Calculated properties

Calculations on RbRu₂O₆ (space group Fd3̄m) (double counting: following, bands: r2scan, kelvin: 600) with r2SCAN+DMFT at 600 K, paramagnetic, with an assumed rate for phonons yield a ρ_DMFT(600 K) of 176 uOhm cm.
With r2SCAN+DMFT at 600 K with a fixed double counting, paramagnetic, with an assumed rate for phonons, we obtain for K₅Fe₈Te₁₀ (space group I4/m) (double counting: fixed, bands: r2scan, kelvin: 600) a ρ_DMFT(600 K) of 711 uOhm cm and a paramagnetic DMFT Seebeck coefficient at 600 K of -41 uV/K.
With r2SCAN+DMFT at 600 K with a fixed double counting, paramagnetic, with an assumed rate for phonons, we obtain for Ta₉Fe₂₁Al₁₀ (space group P4/m) (double counting: fixed, bands: r2scan, kelvin: 600) a ρ_DMFT(600 K) of 1900 uOhm cm and a paramagnetic DMFT Seebeck coefficient at 600 K of -89 uV/K.
With r2SCAN+DMFT at 600 K with a fixed double counting, paramagnetic, with an assumed rate for phonons, we obtain for ScCo2In (space group Fm-3m) (double counting: fixed, bands: r2scan, kelvin: 600) (remark: with mostly assumed scattering) a ρ_DMFT(600 K) of 97 uOhm cm.
Calculations on Li3Mn3Sn2 (space group P-3m1) with r2SCAN+DMFT at 600 K with a fixed double counting, paramagnetic, with an assumed rate for phonons yield a ρ_DMFT(600 K) of 273 uOhm cm and a paramagnetic DMFT Seebeck coefficient at 600 K of 11 uV/K.
With r2SCAN+DMFT at 600 K, paramagnetic, with an assumed rate for phonons, we obtain for LiNi6O7 (space group C2/m) (double counting: following, bands: r2scan, kelvin: 600) a ρ_DMFT(600 K) of 368 uOhm cm.
Calculations on Mn₄Al₃Si₅ (space group P4mm) (double counting: fixed, bands: r2scan, kelvin: 600) with r2SCAN+DMFT at 600 K with a fixed double counting, paramagnetic, with an assumed rate for phonons (remark: with mostly assumed scattering) yield a ρ_DMFT(600 K) of 438 uOhm cm.
With r2SCAN+DMFT at 600 K, paramagnetic, with an assumed rate for phonons, we obtain for KBa₂CrNbReO₉ (space group P6₃mc) (remark: with mostly assumed scattering) a ρ_DMFT(600 K) of 381 uOhm cm and a Seebeck coefficient S at T = 600 K from dynamical mean-field theory of -26 uV/K.
Calculations on L12-ordered CoPt₃ (double counting: fixed, bands: r2scan, kelvin: 600) with r2SCAN+DMFT at 600 K with a fixed double counting, paramagnetic, with an assumed rate for phonons (remark: with mostly assumed scattering) yield a ρ_DMFT(600 K) of 28 uOhm cm.
Calculations on FeNiB₂ (space group Pmn2₁) (double counting: fixed, bands: r2scan, kelvin: 600) with r2SCAN+DMFT at 600 K with a fixed double counting, paramagnetic, with an assumed rate for phonons (remark: with mostly assumed scattering) yield a ρ_DMFT(600 K) of 96 uOhm cm.
With r2SCAN+DMFT at 600 K with a fixed double counting, paramagnetic, with an assumed rate for phonons, we obtain for Sc₃MnCo₄Ru₄Al₄ (space group P4̄3m) (double counting: fixed, bands: r2scan, kelvin: 600) (remark: with mostly assumed scattering) a ρ_DMFT(600 K) of 52 uOhm cm and a Seebeck coefficient S at T = 600 K from dynamical mean-field theory of -5 uV/K.
With r2SCAN+DMFT at 600 K, paramagnetic, with an assumed rate for phonons, we obtain for TiRu₂O₆ (space group P2₁2₁2) (double counting: following, bands: r2scan, kelvin: 600) (remark: with mostly assumed scattering) a ρ_DMFT(600 K) of 271 uOhm cm.
With r2SCAN+DMFT at 600 K with a fixed double counting, paramagnetic, with an assumed rate for phonons, we obtain for Ti₄V₄Fe₁₄NiBeSi₈ (space group F4̄3m) (double counting: fixed, bands: r2scan, kelvin: 600) (remark: with mostly assumed scattering) a ρ_DMFT(600 K) of 302 uOhm cm.
Calculations on Cr₂Co₄Ga₇ (space group R3̄m) (double counting: fixed, bands: r2scan, kelvin: 600) with r2SCAN+DMFT at 600 K with a fixed double counting, paramagnetic, with an assumed rate for phonons yield a ρ_DMFT(600 K) of 157 uOhm cm and a Seebeck coefficient S at T = 600 K from dynamical mean-field theory of 20 uV/K.
Calculations on TiVFe₄Ge₂ (space group R3̄m) (double counting: fixed, bands: r2scan, kelvin: 600) with r2SCAN+DMFT at 600 K with a fixed double counting, paramagnetic, with an assumed rate for phonons yield a ρ_DMFT(600 K) of 371 uOhm cm.
With r2SCAN+DMFT at 600 K with a fixed double counting, paramagnetic, with an assumed rate for phonons, we obtain for Ti₆MnFe₁₄Si₇ (space group R3) a ρ_DMFT(600 K) of 1675 uOhm cm.